When AlPdTe₂ (P3̄m1, no. 164) is calculated with r2SCAN+rVV10, the magnetic moment per atom is 0.00 μB per atom. When WScBaKO₆ (P3m1, no. 156) is calculated with r2SCAN meta-GGA, the magnetic moment per atom is 0.00 μB per atom. We ran optB86b-vdW on Na₂C₁₃(BH₄) (P3, no. 143) and found that its magnetic moment per atom is 0.00 μB per atom. When Ti2ClF7 (C2/c) is calculated with r2SCAN meta-GGA, the magnetic moment per atom is 0.00 μB per atom. When stannic oxide (P321, no. 150) is calculated with r2SCAN meta-GGA, the magnetic moment per atom is 0.00 μB per atom. We ran r2SCAN meta-GGA on Ni₂MgEr₂ (R3̄, no. 148) (remark: 4f moments left out) and found that its magnetic moment per atom is 0.00 μB per atom. When Ru₁₀Ta₁₉Sr (P4/mmm, no. 123) is calculated with r2SCAN meta-GGA (remark: the magnetic order is undecided), the magnetic moment per atom is 0.03 μB per atom. When Bi₃SrBa₆KTe₃ (R3, no. 146) is calculated with r2SCAN+rVV10, the magnetic moment per atom is 0.00 μB per atom. We ran r2SCAN+U on β-silver(I) molybdate and found that its magnetic moment per atom is 0.00 μB per atom. We ran r2SCAN meta-GGA on Nb₁₀TiCrTe₁₆ (Pm, no. 6) (remark: the magnetic order is undecided) and found that its magnetic moment per atom is 0.09 μB per atom. We ran r2SCAN meta-GGA on Cu₈Sm₃KSi₈ (P4/mmm, no. 123) (remark: 4f moments left out) and found that its magnetic moment per atom is 0.00 μB per atom. When W₂Ta₅C₅ (P4/nmm, no. 129) is calculated with r2SCAN meta-GGA, the magnetic moment per atom is 0.00 μB per atom. When manganese molybdate (R3̄, no. 148) is calculated with r2SCAN+U+rVV10, the magnetic moment per atom is 0.00 μB per atom. We ran r2SCAN meta-GGA on AlGa₂₆NbTi₈BaO₅ (I4mm, no. 107) and found that its magnetic moment per atom is 0.00 μB per atom. When Au₂OsTa₂TiHf₂ (Pmma, no. 51) is calculated with DFT (PBEsol), the magnetic moment per atom is 0.00 μB per atom. We ran r2SCAN meta-GGA on InBO₂ (R3̄, no. 148) and found that its magnetic moment per atom is 0.00 μB per atom.